First-principles data

Formula & Symmetry & Case & Method & Remark & Result \\
\hline
Co2MnSn & P4/mmm & - & PBEsol & - & bulk modulus 190 GPa \\
HfN2TiW4 & P4mm & superlattice, 1/1 stacking & r²SCAN & - & density of states within about 0.4 eV of the Fermi level 0.547 states/eV per atom \\
AgPtCu2 & P2/c & 2 + 2 superlattice & r²SCAN & - & volume 14.1 Å³ per atom \\
AlGaN2 & P3m1 & superlattice, 2/2 stacking & r²SCAN & - & mean electron effective mass 0.25 electron masses \\
BrClILa & P-1 & superlattice, 2/2 stacking & revTPSS & - & hole mass (harmonic mean over directions) 1.261 m_e \\
NbMoAs2 & Imm2 & 1 + 1 superlattice & r²SCAN & - & density of states within about 0.4 eV of the Fermi level 0.418 states/eV per atom; shear modulus (Hill average) 104.2 GPa; Young's modulus (Hill average) 262.8 GPa; Poisson's ratio (Hill average) 0.262; longitudinal speed of sound in a polycrystal 6.216 km/s; transverse speed of sound in a polycrystal 3.532 km/s \\
CoMn2Pd & R-3m & - & BEEF-vdW & - & volume 14.1 Å³ per atom \\
AsSbSe2U2 & P2_1/m & superlattice, 2/2 stacking & LDA & - & density of states within about 0.4 eV of the Fermi level 1.956 states/eV per atom; spin polarisation near the Fermi level 78.90 %; largest spin moment on one atom 2.071 μB \\
HfS2Se2V & P-3m1 & superlattice, 2/2 stacking & rVV10 & - & formation energy -1.04 eV per atom \\
Cu10AlIn & P-62m & 2 + 2 superlattice & MACE-MPA-0 (machine-learned potential) & - & volume 12.9 Å³ per atom \\
Ca2Cu2LaScSe6 & Pm & superlattice, 1/1 stacking & LAK & doubtful: it includes the strain energy of another functional's geometry & formation energy -1.59 eV per atom \\
Al3CuScTi & P-6m2 & superlattice, 2/2 stacking & MACE-MPA-0 (machine-learned potential) & - & shear modulus (Hill average) 62.82 GPa; Young's modulus (Hill average) 152.2 GPa; Poisson's ratio (Hill average) 0.211; longitudinal speed of sound in a polycrystal 6.542 km/s; transverse speed of sound in a polycrystal 3.959 km/s; elastic Debye temperature 512.9 K \\
HfSn2 & Cmcm & - & r²SCAN & - & density of states within about 0.4 eV of the Fermi level 0.348 states/eV per atom \\
Cd4HgMgSe4Te2 & Pmn2_1 & superlattice, 2/2 stacking & MS2 & doubtful: it includes the strain energy of another functional's geometry & formation energy -0.56 eV per atom \\
AsPRu3 & P-3m1 & superlattice, 2/2 stacking & LDA & - & density of states within about 0.4 eV of the Fermi level 0.654 states/eV per atom \\
Cu2GdLuSi2 & P-3m1 & superlattice, 1/1 stacking & SOGGA & - & volume 17.5 Å³ per atom \\
CuNb5 & Cmmm & - & PBEsol & - & formation energy 0.06 eV per atom \\
GaInO8V2 & P2 & superlattice, 1/1 stacking & HSE06 & - & volume 10.3 Å³ per atom \\
Cu5MoRhTa & Cm & superlattice, 2/2 stacking & PBEsol & - & volume 13.0 Å³ per atom \\
ZrIr2Sn & Cmcm & - & vdW-DF-cx & - & density of states within about 0.4 eV of the Fermi level 0.451 states/eV per atom \\
Al3CuPt & P2/m & superlattice, 1/1 stacking & r2SCAN+SOC & doubtful: it includes the strain energy of another functional's geometry & formation energy -0.65 eV per atom \\
NiSb2Sn & P3m1 & - & HSE06 & - & density of states within about 0.4 eV of the Fermi level 0.374 states/eV per atom \\
Ga2SnBi2 & I4/mmm & - & HSE06 & doubtful: it includes the strain energy of another functional's geometry & formation energy 0.15 eV per atom \\
BaCo3Pb2 & P6/mmm & - & OFR2 & - & calculated band gap 0.00 eV \\